Simulation summary

Task: estimate the r2SCAN with spin–orbit coupling result for Mg6SiO8 in Fm-3m.
Answer: energy separation of the spin-split valence bands 0.00 meV, linear-in-k valence-band spin-splitting parameter 0.00 eV Å, conduction-band spin splitting Δc 0.00 meV and conduction-band spin-splitting coefficient α 0.00 eV Å

Task: estimate the r2SCAN result for trigonal NiRh2Pd2 in #164.
Answer: magnetisation μ0M 0.57 T and spin polarisation P(EF) -19 %

Q: What does r2SCAN give for hexagonal RbMnZnH6 in #187?
A: The electric field gradient Vzz at H is 0.82 ×10²¹ V/m², the EFG asymmetry parameter η at the H site is 0.32, the modulus of the hydrogen nuclear quadrupole coupling e²Qq/h is 0.057 MHz and the highest zero-field quadrupole resonance frequency of the H nuclei is 0.047 MHz.

Q: What does HSE06 give for monoclinic BaPdO3 in #12?
A: The theoretical smallest direct gap is 3.43 eV and the theoretical band gap with SOC is 3.20 eV.

Q: What does r2SCAN give for cubic Ba2EuCmO6 in #225?
A: The closest curium–oxygen separation is 2.15 Å, the first-neighbor distance r(Eu–O) is 2.23 Å and the first-neighbor distance r(Ba–O) is 3.10 Å.

Q: What does r2SCAN+rVV10 give for rhombohedral KTlAl2Br8 in #148?
A: The splitting of the top two valence bands is 0.00 eV.

Task: estimate the r2SCAN result for tetragonal VCo6Ga in #123.
Answer: magnetisation μ0M 0.87 T and spin polarisation P(EF) -60 %

Q: What does r2SCAN+U give for monoclinic Rb2KPuF6 in #14?
A: The energy separation between the spin-up and spin-down valence band maxima is 4.41 eV and the energy of the other spin channel's band edge above the conduction band minimum is 0.29 eV.